DFT results

crystal	symmetry	case	theory	remark	ionization energy [eV]	experiment
CdIn₄SSb₄(112̄0) surface	R3m, No. 160	4.5 Å thick film	SG4	-	4.8	-
ordered Cs₁.₅Rb₀.₅NaAs(112̄0) surface	P3m1, No. 156	10.8 Å thick film	GGA-PBEsol	-	2.5	-
ordered GeSe₀.₅Te₀.₅	Pmc2₁, No. 26	two-dimensional (2D) nanosheet, 2 layers thick	r2SCAN+rVV10	doubtful: the cells may differ in a second way, such as a distortion that only some of them made, so their differences needn't come from the stated change	4.3	-
ordered Hf₀.₅Ti₀.₅S₂(100) surface	P2₁, No. 4	17.4 Å thick film	SCAN+rVV10	-	6.3	-
ordered Hf₀.₅Ti₀.₅SSe	C2/m, No. 12	two-dimensional (2D) nanosheet, 2 layers thick	HSE06+D3	-	6.0	-
GeInS₃	C2/m, No. 12	two-dimensional (2D) nanosheet, 1 monolayer	MS-PBEl	-	5.7	-
AgAsGa₂Se₂(100) surface	I4̄m2, No. 119	10.0 Å thick film	HSE12	-	4.7	-
PdTeI2	P21/m	sheet, 2 layers	rev-vdW-DF2	-	5.7	-
MgSe₂TeZn₂(100) surface	Imm2, No. 44	6.2 Å thick film	HSE	-	6.2	-
Bi5SbSe3Te6	-	neutral Se-on-Te antisite (site 4 of 6) in a sheet, 30-atom cell	r²SCAN	doubtful	5.7	-
BiCuSeTe	-	neutral Se-on-Te antisite in a sheet, 32-atom supercell	PBEsol+D3	-	5.0	-
wurtzite CdTe(101̄0) surface	P6₃mc, No. 186	15.8 Å thick film	r2SCAN+rVV10	-	5.6	CdTe (phase not stated): ionisation energy 5.78 eV (p-type, quoted as hole affinity)